Computed values

bare Cu(111), N atom (in C3H11AlN; bonded to 3 C and Al) of reacted AlH3(NMe3) (split into C3H11AlN (on Cu) and H (on Cu)), coverage 1.14 per nm²; RPBE ΔSCF on r2SCAN+rVV10 geometries (remark: its lab check passed, but had no case like this; other products may be lower; the hole is probably overscreened in this small cell); Fermi-referenced N 1s XPS binding energy calibrated to a single measured peak: 401.46 eV
5-layer stack of WSe2 in AbA BcB AbA BcB CaC stacking, sites labeled bottom to top, uppercase for anions and lowercase for cations; LDA (remark: not checked against measurements; the LDA lacks long-range dispersion); interlayer binding energy E_b per interface: 12.44 meV/Å²
dissociative electron attachment to gas-phase SiF(NCO) yielding Si(NCO)⁻ + F; B2GP-PLYP-D3(BJ)//ωB97X-D3(BJ) (remark: not checked against measurements); thermochemical threshold at 0 K: 5.06 eV
cubic ZrN (space group Fm-3m, #225), free-standing (110) slab, 0.49 nm thick,, 3 monolayers; r2SCAN (remark: not checked against measurements; magnetic here, unlike the bulk, perhaps spuriously); energy per atom relative to the bulk crystal at 0 K: 0.880 eV atom⁻¹; excess energy normalized by the nominal surface area at 0 K: 2.85 J/m2
gas-phase dissociative ionization e⁻ + SiMe2(NHSiMe3) → SiMe(NHSiMe3) + CH3⁺ + 2 e⁻; PBE0-D3(BJ)//ωB97X-D3(BJ) (remark: not checked against measurements); thermochemical threshold at 0 K: 12.27 eV
baddeleyite-type HfO2, carbon incorporated on the oxygen sublattice adjacent to zirconium incorporated on the hafnium sublattice, charge state -2, at the O site coordinated by 4 Hf at 2.14–2.25 Å; r2SCAN (remark: such values missed their lab check); initial-state O 1s core-level binding energy shift relative to the pristine crystal for an atom 2.2 Å from the defect center: -0.67 eV; mean initial-state O 1s binding energy shift of 2 atoms at 2.3 Å from the defect centre, relative to the pristine crystal: -0.50 eV; initial-state O 1s core-level binding energy shift relative to the pristine crystal for an atom 2.6 Å from the defect center: -0.51 eV; initial-state O 1s core-level binding energy shift relative to the pristine crystal for an atom 2.9 Å from the defect center: -0.46 eV; initial-state O 1s core-level binding energy shift relative to the pristine crystal for an atom 3.1 Å from the defect center: -0.56 eV; initial-state O 1s ΔBE referenced to the defect-free host (1 atom, distance to defect center 3.2 Å, algebraic minimum over 2 nonequivalent sites at that distance): -0.57 eV
O2CH-loss channel giving rearranged [Pd(O2CH)]⁻ in gas-phase DEA to Pd(O2CH)2; r2SCAN-D4//ωB97X-D3(BJ) (remark: not checked against measurements); thermochemical threshold at 0 K: 2.03 eV
NH2(ads) → NH(ads) + H(ads) on CoAl(110) with mixed Al/Co termination; optB88-vdW//rev-vdW-DF2 (remark: not checked against measurements); ΔE_rxn (species adsorbed separately): -0.57 eV
an isolated pair of neutral C and La atoms, lowest electronic state found, head-on collision, by centre-of-mass energy; scalar-relativistic r2SCAN (remark: not checked against measurements; r2SCAN's free La atom has a configuration that isn't the lowest in CCSD(T)); closest-approach distance at 1 eV: 1.431 angstrom; closest-approach distance at 3 eV: 1.384 angstrom; closest-approach distance at 10 eV: 1.274 angstrom; closest-approach distance at 30 eV: 1.113 angstrom; closest-approach distance at 100 eV: 0.882 angstrom
a free-standing (100) film of 8 cation layers cut from cubic (fluorite, Fm-3m) CeO2, bare; r2SCAN+rVV10 (remark: the same calculation in HSE06 missed its lab check; the k-mesh can miss a band edge); bulk-referenced ionization potential (average of the two surfaces): 7.56 eV
the 180° domain wall on (10-10) in wurtzite InN, the zigzag inversion boundary IDB*; r2SCAN+rVV10 (remark: not checked against measurements; one structure has almost no gap); domain wall energy: 225.7 mJ/m²; domain-wall migration barrier per unit area: 360.6 mJ/m²
gas-phase DEA reaction CaF2 + e⁻ → CaF + F⁻; r2SCAN-D4//ωB97X-D3(BJ) (remark: not checked against measurements); thermochemical threshold at 0 K: 2.72 eV
Ni(CH2CHCH2)2 adsorbate on Ni(111); detailed balance with unit sticking on optB88-vdW//rev-vdW-DF2 (remark: the same calculation in rev-vdW-DF2 missed its lab check on binding energies); lg(k_des/s⁻¹) at T = 200 °C: -3.2; lg(k_des/s⁻¹) at T = 300 °C: 0.5; lg(k_des/s⁻¹) at T = 400 °C: 3.0
2H-MoS2 (space group P63/mmc, #194), platinum incorporated on the molybdenum sublattice; r2SCAN+rVV10 with HSE06 band edges (remark: spin-orbit coupling matters here, and is left out; less sure for a partly filled d or f shell); ε(1+/0) − E_v: 0.17 eV; donor ionization energy (1+/0): 1.31 eV; acceptor ionization energy (0/1-): 0.74 eV; E_c − ε(0/1-): 0.74 eV
hydrogen loss from adsorbed NH3 (NH3* → NH2* + H*) on the Mo/Si-terminated (110) slab of tetragonal MoSi2; harmonic transition-state theory on r2SCAN+rVV10//rev-vdW-DF2 (remark: the same calculation in rev-vdW-DF2 missed its lab check on barriers); log10 k_fwd (s⁻¹) at 200 °C: -3.1; log10 k_fwd (s⁻¹) at 300 °C: -0.3; log10 k_fwd (s⁻¹) at 400 °C: 1.6; log₁₀(k_−1/s⁻¹), reverse step, per site with θ = 1 for each reacting adsorbate, T = 300 °C: 0.1; log10 of the reactive uptake coefficient per gas-surface collision at T = 300 °C: -5.5
bare Mo(110) slab, reaction Ru(EtCp)2 → C14H17Ru* + H* (by C-H scission; Ru(EtCp)2 = bis(ethylcyclopentadienyl)ruthenium), 1.12 nm² of surface per supercell; optB88-vdW//r2SCAN+rVV10 (remark: r2SCAN+rVV10 missed its lab check on barriers; crowded by its periodic images; the adsorbed molecule has a nearly broken bond); activation energy from the adsorbed state: 0.30 eV